DFT results

formula  symmetry  system  theory  remark  result
diamond (carbon)  -  substitutional palladium impurity (Pd<sub>C</sub>), charge state +1, 1 unpaired electron, free-carrier scattering neglected, defect concentration 1 × 10²⁰ cm⁻³  HSE06 (partly with r2SCAN force constants) + T-matrix and Boltzmann transport  the same calculation in r2SCAN missed its lab check on dopants that give free carriers; leaves out scattering by the defect's spin or reorientation; rough, as its spin state depends on the k-points  mean phonon-defect scattering rate from the mass change alone (4 THz) 4.2 ns⁻¹; mean phonon-defect scattering rate from the mass change alone (6 THz) 56 ns⁻¹; mean phonon-defect scattering rate from the mass change alone (8 THz) 810 ns⁻¹; mean phonon-defect scattering rate from the mass change alone (12 THz) 130 ns⁻¹; mean phonon-defect scattering rate from the mass change alone (16 THz) 64 ns⁻¹; mean phonon-defect scattering rate from the mass change alone (24 THz) 75 ns⁻¹
the reaction CHCHCHC* → CCHCHC* + H* on Ni(111)  -  -  harmonic transition-state theory on r2SCAN+rVV10//rev-vdW-DF2  the same calculation in rev-vdW-DF2 missed its lab check on barriers  log10 of the forward rate constant in s⁻¹ (200 °C) 8.8; log10 of the forward rate constant in s⁻¹ (300 °C) 9.6; log10 of the forward rate constant in s⁻¹ (400 °C) 10.2; log10 of the backward rate constant in s⁻¹ (300 °C, per site at unit coverages) 8.8
Si-O bond breaking by H<sub>2</sub>SO<sub>4</sub>(aq) in SiO<sub>2</sub> modeled as a Si(OSiH<sub>3</sub>)<sub>2</sub>F-OSiH<sub>3</sub> cluster  -  3 extra explicit H2O, [preassociated etchant] = 1 M, associative mechanism  ωB97M-V/C-PCM//B3LYP-D4  this method missed its lab check; in ωB97M-V/SMD it lies below a neighboring minimum, so is no barrier from that side  Gibbs energy of the second transition state relative to the separated reactants (H transfer, 25 °C) 56.7 kJ/mol; Gibbs energy of the third transition state relative to the separated reactants (Si-O breaks, 25 °C) 69.2 kJ/mol
H-terminated Si<sub>0.75</sub>Ge<sub>0.25</sub>(001)-(2×1) at the in-plane lattice parameter of Si (−1.0% strain)  -  reaction Si3H8(g) + H* → SiH3* + Si2H6(g) (exchange with a surface group; the molecule's Si atom gives one of its own H atoms to the leaving group, and takes the surface's) at a surface Si atom, in-plane supercell area 2.36 nm²  ωB97M-V//r2SCAN+rVV10 with a CCSD(T) cluster correction  not checked against measurements; one random arrangement of the alloy  activation barrier (from the adsorbed state) 2.12 eV; transition-state energy (relative to the separated reactants) 1.53 eV; reverse barrier (from the adsorbed products) 2.15 eV; overall barrier (largest rise from any state to a later one, desorption included) 2.12 eV
Al,Gd-codoped m-Hf<sub>0.5</sub>Zr<sub>0.5</sub>O<sub>2</sub> (P21/c), 6.25% Al and 6.25% Gd per cation site, compensating V_O on 3.12% of O sites  -  no applied stress, one SQS realization with cell contents Hf<sub>14</sub>Zr<sub>14</sub>Al<sub>2</sub>Gd<sub>2</sub>O<sub>62</sub>  DFT-LDA  not checked against measurements; a more distorted form of the stress-free monoclinic phase is lower  mean optical permittivity 4.95
O elimination from cyclo[C(CH<sub>2</sub>CH<sub>3</sub>)(O)CHCHCHCH]* to give (EtCp)* + O* on Ru(10-15)  -  -  r2SCAN+rVV10//rev-vdW-DF2  the same calculation in rev-vdW-DF2 missed its lab check  activation barrier from the adsorbed reactant 0.19 eV
the aqueous cleavage of the Al-N bond of Al(OH)2(H2O)-NHAl(OH)2(H2O) (a cluster model of AlN) by H2SO4  -  3 further explicit waters, etchant at 1 mol/L, its parts already together, a path on which the metal first binds the new group  LC-ωPBE-D3(BJ)/SMD//B3LYP-D4  this method missed its lab check; the metal has fewer neighbors than in many solids, so may react far more easily than its film; the metal may hold too few waters; ωB97M-V's barriers on metals are below measured ones; forms with a further bridge, which can be much lower, were left out  Gibbs energy barrier at 25 °C (largest rise from the reactants or any minimum reached first) 92.1 kJ/mol; log10 of the Eyring rate per bond in s⁻¹ (25 °C, 1 mol/L of preassociated etchant) -3.3
aqueous oxidation of the Si-Si bond of SiH2-SiH2 in the ring SiH2(SiH2)3 (a cluster model of amorphous silicon) by HO2⁻  -  microsolvated by 3 additional H2O, c(etchant) = 1 mol/L, oxidation in multiple steps  LC-ωPBE-D3(BJ)/SMD//B3LYP-D4  this method missed its lab check  Gibbs energy barrier at 25 °C (largest rise from the reactants or any minimum reached first, even off the path) 57.0 kJ/mol; log10 of the Eyring rate per bond in s⁻¹ (25 °C, 1 mol/L of etchant) 2.8
Rb–Xe pair (neutral atoms, isolated)  -  unrestricted formalism, lowest electronic state obtained  scalar-relativistic r2SCAN  -  net number of unpaired spins (0.3 Å apart) 1; net number of unpaired spins (0.35 Å apart) 1; net number of unpaired spins (0.4 Å apart) 1; net number of unpaired spins (0.45 Å apart) 1; net number of unpaired spins (0.5 Å apart) 5; net number of unpaired spins (0.6 Å apart) 3
ferroelectric LiNbO3  R3c  Ta on Nb's site, in the growth that favours it most, with chemical potentials relative to the elements of -2.05 eV for Ta and -1.31 eV for Nb  r2SCAN with HSE06 band edges  not checked against measurements  formation energy with Fermi level at valence band top (charge +4) -3.90 eV; formation energy with Fermi level at valence band top (charge +3) -2.66 eV; formation energy with Fermi level at valence band top (charge +2) -1.69 eV; formation energy with Fermi level at valence band top (charge 0) 0.00 eV; formation energy with Fermi level in mid gap 0.00 eV
the aqueous cleavage of the Hf-O bond of Hf(OH)3-OZr(OH)3 (a cluster model of doped or mixed HfO2) by H3PO4  -  3 further explicit waters, etchant at 1 mol/L, a path on which the metal first binds the new group  ωB97M-V/C-PCM//B3LYP-D4  this method missed its lab check; includes the metal's uptake of water; the metal may hold too few waters; forms with a further bridge, which can be much lower, were left out  Gibbs energy of the reactant complex relative to the separated reactants (25 °C) -68.9 kJ/mol; Gibbs energy of the first transition state relative to the separated reactants (Hf-O forms, 25 °C) -81.7 kJ/mol; Gibbs energy of the first intermediate relative to the separated reactants (with the bond whole and a new group other than water on the metal, 25 °C) -137.7 kJ/mol; Gibbs energy of the second transition state relative to the separated reactants (H transfer, 25 °C) -119.6 kJ/mol; Gibbs energy of the second intermediate relative to the separated reactants (with the bond whole and a new group other than water on the metal, 25 °C) -145.3 kJ/mol; Gibbs energy of the third transition state relative to the separated reactants (Hf-O forms, 25 °C) -150.6 kJ/mol
CH<sub>3</sub>N(C)CH<sub>3</sub> adsorbate on Co(0001)  -  -  rev-vdW-DF2  -  net Bader charge on the adsorbate -0.26 e; work function change on adsorption (one adsorbate per 0.85 nm²) -1.21 eV; highest harmonic wavenumber of the adsorbate 3024 cm-1
gas-phase reaction Zr(OMe)4(NHMe2) → Zr(OMe)4 + HNMe2  -  -  ωB97M(2)//PBE0-D3(BJ)  not checked against measurements  bond dissociation enthalpy at 298 K 70.6 kJ/mol
cluster of 3 Co atoms on Si<sub>0.5</sub>Ge<sub>0.5</sub>(100)-2×1 whose dimer atoms are all singly H-terminated  -  putative global minimum, including any reaction with the surface  rev-vdW-DF2  the same calculation in r2SCAN+rVV10 missed its lab check; an atom lies within the surface; it reacts with the surface, and a lower structure may well be missing; its magnetic state differs between methods  energy per atom relative to the bulk metal 1.14 eV; binding energy per atom against free atoms (positive if bound) 4.03 eV
gas-phase reaction [InPh3]2 → 2 InPh3  -  -  ωB97M(2)//PBE0-D3(BJ)  not checked against measurements  dissociation enthalpy at 298 K 103.3 kJ/mol
amorphous Si2N2O with 1.7 NH2, 3.4 OH and 3.4 NH per nm²  -  reaction OH* + aniline → NHPh* + H2O, 1.18 nm² cell, gas at 10 Pa  transition-state theory on r2SCAN+rVV10  this method missed its lab check on sticking probabilities; its edge-sharing tetrahedra may be unusually reactive; one patch of a glass that a learned potential made; the slab has a lower form; with estimated vibrations  log10 of the prefactor of the reaction from the adsorbed state in s⁻¹ (250 °C) 12.1; log10 of the rate constant of the reaction from the adsorbed state in s⁻¹ (250 °C) -4.1
the reaction Ti(CH3)* → Ti(CH2)* + H* on Al-terminated γ-TiAl(110)  -  -  harmonic transition-state theory on optB88-vdW//rev-vdW-DF2  the same calculation in rev-vdW-DF2 missed its lab check on barriers; the barrier may be too low, as DFT didn't follow the whole path  log10 of the forward rate constant in s⁻¹ (200 °C) 5.2; log10 of the forward rate constant in s⁻¹ (300 °C) 6.5; log10 of the forward rate constant in s⁻¹ (400 °C) 7.5; log10 of the backward rate constant in s⁻¹ (300 °C, per site at unit coverages) 4.1
a-InGaZnO<sub>4</sub> model prepared by cooling at 270 K/ps  -  Zn atom (bonded to 4 O; 2.46 Å from the defect) at an O vacancy (charge +2; the missing O was bonded to 1 In, 1 Ga and 2 Zn; nearest metals In at 2.2 Å, Ga at 2.4 Å, Zn at 2.4 Å, Zn at 2.5 Å and In at 3.6 Å)  LAK on r2SCAN geometries  such values missed their lab check; a learned potential made the glass  quadrupole coupling C_Q of ⁶⁷Zn 43.4 MHz
one Cu atom on suspended single-layer h-BN with a 21.8° tilt GB made of 5-7 rings, B-B bonded  -  -  r2SCAN+rVV10  not checked against measurements  barrier to pass through the sheet from where it lands (from above) 3.19 eV; barrier to pass through the sheet from where it lands (from below) 2.79 eV
4H-carborundum  P6<sub>3</sub>mc, No. 186  substitutional platinum on the silicon site (Pt<sub>Si</sub>), 4H structure at 300 K, h site of the Si sublattice, defect charge +2, 1 × 10^20 defects per cm³, scattering by free carriers omitted, single-mode RTA  PBEsol (partly with r2SCAN force constants) + T-matrix and Boltzmann transport  the same calculation in r2SCAN missed its lab check on dopants that give free carriers; the defect's scattering is probably a little low; from a small supercell, whose images affect the defect strongly  phonon frequency (below which 50% of the heat is carried) 5.9 THz; phonon mean free path (below which 50% of the heat is carried) 92 nm
amorphous SiO<sub>2</sub> with 4.1 OH per 100 Å² of surface  -  dimethylbis(methylcyclopentadienyl)hafnium adsorbed on a full inhibitor layer of bis(dimethylamino)dimethylsilane (bound by SiMe2(NMe2)2 + H* → SiC4H12N* + C2H7N; 2.1 per nm²), less one molecule per cell,, in-plane cell area 1.45 nm²  transition-state theory on ωB97M-V//r2SCAN+rVV10  not checked against measurements; one patch of a glass that a learned potential made; the reference layer relaxed to a lower form; the slab has a lower form; with estimated vibrations  Arrhenius activation energy of molecular desorption (250 °C) 0.93 eV; log10 of the rate constant of molecular desorption in s⁻¹ (150 °C) 7.2; log10 of the rate constant of molecular desorption in s⁻¹ (250 °C) 9.4; log10 of the rate constant of molecular desorption in s⁻¹ (350 °C) 10.8
amorphous Ga-Zn oxide (Ga:Zn = 1:1)  -  O atom (bonded to 2 Ga and 1 Zn; 2.91 Å from the defect) at an O vacancy holding one H (charge -1; as H on metal; the missing O was bonded to 2 Ga and 1 Zn; nearest metals Ga at 1.9 Å, Zn at 1.9 Å, Ga at 2.4 Å, Zn at 3.2 Å and Ga at 3.3 Å)  HSE06 on r2SCAN geometries  such values missed their lab check; a learned potential made the glass; metals trap two of the electrons, and in HSE06 such forms are almost never as stable as charge +1  quadrupole coupling C_Q of ¹⁷O 6.04 MHz
wurtzite-structure Al<sub>0.67</sub>Sc<sub>0.33</sub>N containing 4.17 at.% magnesium and 4.17 at.% titanium relative to total cations  -  no applied stress, one SQS realization with cell contents Al<sub>28</sub>Sc<sub>16</sub>Ti<sub>2</sub>Mg<sub>2</sub>N<sub>48</sub>  DFT-LDA  the same calculation in r2SCAN+rVV10 missed its lab check  electromechanical coupling kt² 32.2 %
homogeneous gas reaction in which WOCl<sub>4</sub> and Al(C<sub>2</sub>H<sub>5</sub>)<sub>3</sub> swap ligands to yield WO(C<sub>2</sub>H<sub>5</sub>)Cl<sub>3</sub> and Al(C<sub>2</sub>H<sub>5</sub>)<sub>2</sub>Cl  -  -  transition-state theory with Eckart tunneling on PW6B95-D3(BJ)//ωB97X-D3(BJ)  not checked against measurements; overstated, as the saddle lies below the reactants  log10 of the rate constant in cm³ molecule⁻¹ s⁻¹ (100 °C, high-pressure limit) -12.5; log10 of the rate constant in cm³ molecule⁻¹ s⁻¹ (200 °C, high-pressure limit) -13.3; log10 of the rate constant in cm³ molecule⁻¹ s⁻¹ (300 °C, high-pressure limit) -13.7; log10 of the rate constant in cm³ molecule⁻¹ s⁻¹ (400 °C, high-pressure limit) -14.0
amorphous Al2O3 with 7.2 OH per nm²  -  reaction [C4H12NSi]* + Ru(tmm)(CO)3 → [C4H12NSi]Ru(tmm)(CO)2* + CO (Ru(tmm)(CO)3 = tricarbonyl(trimethylenemethane)ruthenium) at a full inhibitor layer of bis(dimethylamino)dimethylsilane (bound by SiMe2(NMe2)2 + H* → SiC4H12N* + C2H7N; 1.8 per nm²), less one molecule per cell,, 1.11 nm² cell, gas at 10 Pa  transition-state theory on HSE06-D3(BJ)//r2SCAN+rVV10  not checked against measurements; an unconfirmed saddle; one patch of a glass that a learned potential made; the slab has a lower form; with estimated vibrations  log10 of the rate constant of the reaction from the adsorbed state in s⁻¹ (250 °C) -7.4
amorphous SiN:H network in which H makes up 20% of the atoms (Si<sub>44</sub>N<sub>62</sub>H<sub>26</sub> cell)  -  from 5 simulation cells, each containing 132 atoms  r2SCAN+rVV10  the glass is a bond-switching model  density 2.52 g/cm³
Si vacancy near the interface of SiO2 on Si(001) under 1.5% biaxial compression  -  depth 7.7 Å in Si (interface 1), site coordinated by 4 Si  HISS  one site in one model; the same calculation in HSE06 missed its lab check  effective correlation energy U (charge +1) 0.44 eV; effective correlation energy U (charge 0) 0.64 eV; effective correlation energy U (charge -1) 0.19 eV
single Sn-for-Al substitution in the surface plane of NiAl(110) with mixed Al/Ni termination  -  -  rev-vdW-DF2  -  height of Sn above the clean surface's top atoms 0.45 Å; displacement of Sn from the lattice site 0.45 Å; distance from Sn to the nearest Ni 2.61 Å; distance from Sn to the nearest Al 2.96 Å; Bader charge of Sn 0.18 e; largest displacement of a host atom 0.06 Å
the reaction Ti(CH3CH(CH3)O)(CH3C(CH3)O)* → Ti(CH3CH(CH3)O)* + CH3C(CH3)O* on N/Ti-terminated TiN(100)  -  -  r2SCAN+rVV10//rev-vdW-DF2  the same calculation in rev-vdW-DF2 missed its lab check  activation barrier from the adsorbed reactant 2.74 eV
single Mo adatom on W(110) with 0.25 ML Ru substituted into the top layer  -  -  transition-state theory on r2SCAN+rVV10  not checked against measurements; the added element's arrangement is assumed  rate per path of hopping in the easiest direction (25 °C) 1.5e-05 s⁻¹; rate per path of hopping in the easiest direction (100 °C) 0.045 s⁻¹; rate per path of hopping in the easiest direction (250 °C) 400 s⁻¹; rate per path of hopping in the easiest direction (400 °C) 61000 s⁻¹
In-Ga-Zn oxide (amorphous, 4:2:3 metal atomic ratio)  -  In atom (neighbours O at 2.08, 2.15, 2.16, 2.22 and 2.25 Å; nearest metal In at 3.00 Å; 2.14 Å from the defect) at an O vacancy (charge +1; the missing O was bonded to 3 In; nearest metals In at 2.1 Å, In at 2.1 Å, In at 2.5 Å, Zn at 2.9 Å and In at 3.3 Å)  HSE06 on r2SCAN geometries  a learned potential made the glass; it may ionize in a larger cell; this form is never the stable one in HSE06  net s spin on the atom (in its PAW sphere) 0.039 electrons; net p spin on the atom (in its PAW sphere) 0.032 electrons; net d spin on the atom (in its PAW sphere) 0.010 electrons
conversion of aqueous [Mn(HO<sub>2</sub>)(H<sub>2</sub>O)<sub>5</sub>]²⁺ to [Mn(HO<sub>2</sub>)<sub>2</sub>(H<sub>2</sub>O)<sub>4</sub>]⁺ by uptake of HO<sub>2</sub>⁻ and loss of H<sub>2</sub>O  -  ligand, in any protonation state: peroxide  ωB97M-V/SMD//B3LYP-D4 with 12 explicit outer waters  this method missed its lab check; the method's mean absolute error on like measurements is 1.8 log units; spin-contaminated  log10 of the binding constant at 25 °C 8.1; standard Gibbs energy of reaction at 25 °C -46.1 kJ/mol